At the r2SCAN+rVV10 level, rhombohedral InGaZnO4(11-20) with a hexagonal Nd(0001) overlayer (remark: this method failed a lab check: work of separation) shows a work of separation of 3.15 J/m². At the r2SCAN+rVV10 level, cubic SrO(100) with a half-Heusler TaRuSb(110) overlayer shows a work of separation of 1.18 J/m², a shortest distance across the interface of 1.96 Å and an interface dipole potential of 3.16 eV. As measured, AsIn (F-43m) has a shear modulus of 28 GPa and a Young's modulus of 74 GPa. At the DFT-r2SCAN level, zincblende AsIn shows a modulus of rigidity of 29 GPa and a Young's modulus E of 74 GPa. According to r2SCAN+rVV10, cubic As3In4Sb [P-43m] has a B0 of 56 GPa. At the r2SCAN+rVV10 level, hexagonal NiSb(0001) with an α-W(111) overlayer shows a work of separation of 3.84 J/m², a shortest distance across the interface of 2.35 Å and an interfacial contact potential of -0.348 eV. At the r2SCAN+rVV10 level, Pbcn FeAl3Si2(001) on Pm-3m KMgF3(100) shows a shortest distance across the interface of 1.80 Å and an interface dipole potential of 1.72 eV. According to r2SCAN+rVV10, hexagonal NiSb(0001) with a bcc Li(110) overlayer, lattice match 4 has a shortest distance across the interface of 2.30 Å and an interfacial contact potential of -1.19 eV. According to r2SCAN+rVV10, Pbcn FeAl3Si2(100) on P-4m2 CdZnTe2(112) [zincblende (110)] has a shortest distance across the interface of 2.42 Å and an interface dipole potential of 0.366 eV. At the r2SCAN+rVV10 with HSE06 band edges level, a hexagonal BaAgSb(10-10)/cubic GaSb(110) stack shows a valence-band offset (BaAgSb minus GaSb) of 0.509 eV and a conduction-band offset (BaAgSb minus GaSb) of 0.250 eV. At the r2SCAN+rVV10 with HSE06 band edges level, the monoclinic TaTe2(20-1)/cubic K2Se(111) interface (remark: this method failed a lab check: a barrier's change between two metals on one substrate) shows an n-type Schottky barrier of 2.51 eV and a p-type Schottky barrier of 0.455 eV. At the DFT-r2SCAN level, cubic Ag7Sn [Fm-3m] shows a net magnetization of 0.00 μ_B/atom. According to r2SCAN+rVV10, orthorhombic BaGeO3(001) with a rhombohedral Pt2Te3(0001) overlayer has a shortest distance across the interface of 3.06 Å and an interface dipole potential of 0.686 eV. At the r2SCAN+rVV10 with HSE06 band edges level, a rhombohedral ZnGeO3(0001)/trigonal Ge2As2Te5(0001) stack shows a valence-band offset (ZnGeO3 minus Ge2As2Te5) of -1.49 eV and a conduction-band offset (ZnGeO3 minus Ge2As2Te5) of 2.52 eV. At the r2SCAN+rVV10 with HSE06 band edges level, the hexagonal MoN(10-10)/rhombohedral NaHoS2(10-14) interface (remark: this method failed a lab check: a barrier's change between two metals on one substrate; 4f levels left out) shows an n-type Schottky barrier of 1.03 eV and a p-type Schottky barrier of 2.08 eV. According to r2SCAN+rVV10 with HSE06 band edges, a monoclinic Ba2ZnO3(001)/monoclinic La2Si2O7(001) stack has a valence-band offset (Ba2ZnO3 minus La2Si2O7) of 2.16 eV and a conduction-band offset (Ba2ZnO3 minus La2Si2O7) of -0.316 eV. According to r2SCAN+rVV10, cubic MgSe2(100) with a hexagonal Hf(0001) overlayer has a shortest distance across the interface of 2.57 Å and an interface dipole potential of 0.808 eV.